Calculated properties

Calculations on B2 PbSe with r²SCAN+rVV10 yield a total magnetic moment per atom of 0.00 μB/atom.

With r²SCAN, we obtain for NiSn2 [Fm-3m] a mismatch between the occupied Ni d states and those of Cu of 0.84 eV.

With r²SCAN+D4, we obtain for Br5ClCuNb [P1, No. 1] a mean atomic volume of 28.4 Å3/atom.

With r²SCAN+rVV10, we obtain for CI3La3O2 [C2/m, No. 12] a total magnetic moment per atom of 0.00 μB/atom.

With PBEsol, at 300 K with vibrations, we obtain for CsO6SbU [Imma, No. 74] a V(300 K) from PBEsol including phonons of 17.48 Å3/atom.

Calculations on (H3O)2Sr(SO4)2 [C2] with r²SCAN+rVV10 yield a crystal density of 2.59 g/cm³, an energy relative to competing phases of 33 meV per atom and an atomization energy per atom of 4.23 eV atom⁻¹.

With HSE, we obtain for Ag2Br6Ti [C2, No. 5] a calculated min. direct gap of 2.05 eV.

Calculations on Eu2VI6 [R-3] with GGA-PBE yield a mean atomic volume of 45.9 Å3/atom.

With r²SCAN, we obtain for Cs3F5Zn [P-43m, No. 215] a mean atomic volume of 25.1 Å3/atom.

With GGA-PBE, we obtain for LiS4TaTl2 [Ama2, No. 40] a mean atomic volume of 26.9 Å3/atom.

Calculations on GaIr2Ti [I4/mmm, No. 139] with r²SCAN yield a largest atom-resolved magnetic moment of 0.34 μ_B, a μ_0M_s of 0.17 T, a spin polarization ratio at the Fermi energy (absolute value) of 1 % and a lowest energy among non-FM spin configurations, referenced to FM of 5 meV per magnetic atom.

With r²SCAN+U+rVV10, we obtain for Cr2CsF6 [Imma, No. 74] an E_f of -3.00 eV atom⁻¹.